Formula; Space group; System; Functional; Result
corundum (alumina); -; Cl–Ge defect pair (Cl_O–Ge_Al), charge -1, spin 1/2, about C1 symmetry, nucleus: Al with 5 O at 1.80 to 1.99 Å and 1 Cl at 2.12 Å, 4.4 Å from the atom with the most spin; DFT-HSE06; "²⁷Al quadrupolar coupling constant -4.85 MHz; asymmetry parameter of the electric-field-gradient (EFG) tensor 0.56; site spin magnetisation (Voronoi-cell integration) 0.007 electrons; spin-up minus spin-down s occupation in the atom's PAW sphere 0.002 electrons; p-orbital spin population in the atom's PAW sphere 0.002 electrons; integrated d spin density inside the atomic PAW sphere 0.001 electrons"
wurtzite AlN; P63mc; Zn on Al's site, charge 0, spin 1/2, about C3v symmetry, nucleus: Al with 4 N at 1.87 to 1.90 Å, 1.9 Å from the atom with the most spin, mean of 3 alike; r2SCAN on HSE06 geometries; "²⁷Al quadrupolar coupling constant 4.49 MHz; site spin magnetisation (Voronoi-cell integration) -0.003 electrons"